DFT (r2SCAN) predicts that HfTi2V3N6 (space group C2/m, monoclinic) (-2% strain applied along the [001] axis) has a density of states N(E) averaged over approximately EF ± 0.4 eV of 0.545 states/eV per atom, an elastic strain energy of 6.840 meV/atom and a uniaxial tensile stress (negative in compression) of -11.64 GPa.